Calculated properties

- F8H4K2Pd (space group P-1, No. 2): r2SCAN+rVV10 atomic volume 13.3 Å³ per atom
- GeP2Pd3Sr3 (space group P-6m2, No. 187): r2SCAN+rVV10 atomic volume 22.5 Å³ per atom
- Mg2NbN3 (space group C2/m): r²SCAN atomic volume 10.4 Å³ per atom
- GeI4Sn (space group Pmm2, No. 25): rev-vdW-DF2 atomic volume 38.9 Å³ per atom